rev-vdW-DF2 gives the elementary step IrF6* + B* → IrF5* + BF* on Ir(211) an Ir–F distance in the transition state, breaking bond of 2.01 Å, a F-B bond length in the transition state (forming bond) of 2.52 Å, an abs(ν_imag) at the TS, rigid slab of 43 cm⁻¹, a net Bader charge on the adsorbate in the activated complex of -0.84 e and a ZPE correction to the forward barrier of -0.01 eV.